Calculated properties

PdB (space group Pnma, #62), at the lattice parameters of CoB by DFT-PBEsol → average nearest-neighbor distance ⟨dNN⟩ 1.914 angstrom, average Pd-site bond length (7 nearest neighbors) 2.098 angstrom
NiAs-type PdTe, (0001) biaxial strain, ε∥ = +1.5%, ε⊥ = 0 by DFT-PBEsol → average nearest-neighbor distance ⟨dNN⟩ 2.809 angstrom, minimum first-shell distance around Te 2.812 angstrom, d_max from Te to its first coordination shell 2.812 angstrom
Li₂ZrN₂ (space group P-3m1, #164), uniaxial strain ∥ [11-20]: +2%, transverse dimensions constant by DFT-PBEsol → average nearest-neighbor distance ⟨dNN⟩ 2.106 angstrom, minimum first-shell distance around N 2.074 angstrom, d_max from N to its first coordination shell 2.253 angstrom
B₂AsSb (space group R3m, #160), (11-20) biaxial strain, ε∥ = +4.5%, ε⊥ = 0 by DFT-PBEsol → average nearest-neighbor distance ⟨dNN⟩ 2.175 angstrom, minimum first-shell distance around B 2.132 angstrom, d_max from B to its first coordination shell 2.377 angstrom
NiCuSn2 (space group P-3m1), on the lattice of AuCuSn2 by DFT-PBEsol → average nearest-neighbor distance ⟨dNN⟩ 2.665 angstrom, average Ni-site bond length (8 nearest neighbors) 2.689 angstrom
TiNbN2 (space group P-6m2), on the lattice of TiMoN2 by DFT-PBEsol → average nearest-neighbor distance ⟨dNN⟩ 2.134 angstrom, average Nb-site bond length (6 nearest neighbors) 2.166 angstrom
Ti₃CN₂ (space group P-3m1, #164), at the lattice parameters of Hf₃CN₂ by DFT (r2SCAN) → average nearest-neighbor distance ⟨dNN⟩ 2.252 angstrom, average Ti-site bond length (6 nearest neighbors) 2.285 angstrom
VB (space group Cmcm, #63), at the lattice parameters of MoB by DFT-PBEsol → average nearest-neighbor distance ⟨dNN⟩ 2.075 angstrom, average V-site bond length (7 nearest neighbors) 2.344 angstrom
Ti₂Mo (space group P-3m1, #164), at the lattice parameters of W₂Mo by DFT-PBEsol → average nearest-neighbor distance ⟨dNN⟩ 2.688 angstrom, average Ti-site bond length (8 nearest neighbors) 2.744 angstrom
Hf₂TiZrN₄ (space group I-4m2, #119), at the lattice parameters of Hf₂TiNbN₄ by DFT-PBEsol → average nearest-neighbor distance ⟨dNN⟩ 2.187 angstrom, average Zr-site bond length (6 nearest neighbors) 2.212 angstrom
TiRu (space group Pm-3m, #221), at the lattice parameters of ZrRu by DFT-PBEsol → average nearest-neighbor distance ⟨dNN⟩ 2.799 angstrom, average Ti-site bond length (8 nearest neighbors) 2.799 angstrom
Al4PSb3 (space group R3m), on the lattice of Al4PAs3 by DFT (r2SCAN) → average nearest-neighbor distance ⟨dNN⟩ 2.403 angstrom, average Sb-site bond length (4 nearest neighbors) 2.480 angstrom
Si₂CSn (space group Fmm2, #42), uniaxial strain ∥ [001]: +2%, transverse dimensions constant by DFT (r2SCAN) → average nearest-neighbor distance ⟨dNN⟩ 2.005 angstrom, minimum first-shell distance around C 1.926 angstrom, d_max from C to its first coordination shell 1.926 angstrom
YAg₂Cd (space group Fm-3m, #225), at the lattice parameters of MgAg₂Cd by DFT-PBEsol → average nearest-neighbor distance ⟨dNN⟩ 2.852 angstrom, average Y-site bond length (8 nearest neighbors) 2.852 angstrom
LaRu₂P₂ (space group I4/mmm, #139), at the lattice parameters of LaNi₂P₂ by DFT-PBEsol → average nearest-neighbor distance ⟨dNN⟩ 2.454 angstrom, average Ru-site bond length (4 nearest neighbors) 2.306 angstrom
ScInN₂ (space group P4/mmm, #123), (001) biaxial strain, ε∥ = -3%, ε⊥ = 0 by DFT-PBEsol → average nearest-neighbor distance ⟨dNN⟩ 2.204 angstrom, minimum first-shell distance around N 2.204 angstrom, d_max from N to its first coordination shell 2.300 angstrom
SnGe (space group F-43m, #216), (001) biaxial strain, ε∥ = +1.6%, ε⊥ = 0 by DFT (r2SCAN) → average nearest-neighbor distance ⟨dNN⟩ 2.682 angstrom, minimum first-shell distance around Sn 2.682 angstrom, d_max from Sn to its first coordination shell 2.682 angstrom
TiMoC (space group I-4m2), on the lattice of VMoC by DFT-PBEsol → average nearest-neighbor distance ⟨dNN⟩ 1.996 angstrom, average Ti-site bond length (3 nearest neighbors) 2.064 angstrom
MoCo2Al (space group P4/mmm), on the lattice of NbCo2Al by DFT-PBEsol → average nearest-neighbor distance ⟨dNN⟩ 2.509 angstrom, average Mo-site bond length (12 nearest neighbors) 2.669 angstrom
In₂AlN₃ (space group P-3m1, #164), uniaxial strain ∥ [0001]: +2.4%, transverse dimensions constant by DFT-PBEsol → average nearest-neighbor distance ⟨dNN⟩ 2.218 angstrom, minimum first-shell distance around N 2.135 angstrom, d_max from N to its first coordination shell 2.332 angstrom
ZnSe (space group F-43m, #216), at the lattice parameters of ZnS by DFT-PBEsol → average nearest-neighbor distance ⟨dNN⟩ 2.321 angstrom, average Se-site bond length (4 nearest neighbors) 2.321 angstrom
ZrC (space group Fm-3m, #225), at the lattice parameters of TiC by DFT-PBEsol → average nearest-neighbor distance ⟨dNN⟩ 2.147 angstrom, average Zr-site bond length (6 nearest neighbors) 2.147 angstrom
PdBe (space group Pm-3m, #221), at the lattice parameters of PdCu by DFT-PBEsol → average nearest-neighbor distance ⟨dNN⟩ 2.565 angstrom, average Be-site bond length (8 nearest neighbors) 2.565 angstrom
ZrIrSi₃ (space group I4mm, #107), at the lattice parameters of LaIrSi₃ by DFT-PBEsol → average nearest-neighbor distance ⟨dNN⟩ 2.498 angstrom, average Zr-site bond length (17 nearest neighbors) 3.256 angstrom
MgCdS₂ (space group P-4m2, #115), (001) biaxial strain, ε∥ = +3%, ε⊥ = 0 by DFT-PBEsol → average nearest-neighbor distance ⟨dNN⟩ 2.518 angstrom, minimum first-shell distance around S 2.500 angstrom, d_max from S to its first coordination shell 2.571 angstrom
YP (space group Fm-3m, #225), at the lattice parameters of LaP by DFT-PBEsol → average nearest-neighbor distance ⟨dNN⟩ 2.988 angstrom, average Y-site bond length (6 nearest neighbors) 2.988 angstrom
CuAl₂ (space group Cmcm, #63), at the lattice parameters of TiAl₂ by DFT-PBEsol → average nearest-neighbor distance ⟨dNN⟩ 2.723 angstrom, average Cu-site bond length (12 nearest neighbors) 2.813 angstrom
Zr₂HfC₃ (space group I4/mmm, #139), at the lattice parameters of Zr₂TaC₃ by DFT-PBEsol → average nearest-neighbor distance ⟨dNN⟩ 2.281 angstrom, average Hf-site bond length (6 nearest neighbors) 2.290 angstrom
bcc Mo, uniaxial strain ∥ [111]: +3%, transverse dimensions constant by DFT-PBEsol → average nearest-neighbor distance ⟨dNN⟩ 2.719 angstrom, minimum first-shell distance around Mo 2.719 angstrom, d_max from Mo to its first coordination shell 2.791 angstrom
Cd₂SnSSe₂ (space group I4mm, #107), at the lattice parameters of Pb₂SnSSe₂ by DFT (r2SCAN) → average nearest-neighbor distance ⟨dNN⟩ 2.659 angstrom, average Cd-site bond length (6 nearest neighbors) 3.019 angstrom
HfTa₂CN₂ (space group P3m1, #156), at the lattice parameters of HfZr₂CN₂ by DFT-PBEsol → average nearest-neighbor distance ⟨dNN⟩ 2.259 angstrom, average Ta-site bond length (6 nearest neighbors) 2.266 angstrom
SrFBr (space group P4/nmm, #129), at the lattice parameters of SrFCl by DFT-PBEsol → average nearest-neighbor distance ⟨dNN⟩ 2.664 angstrom, average Br-site bond length (13 nearest neighbors) 3.261 angstrom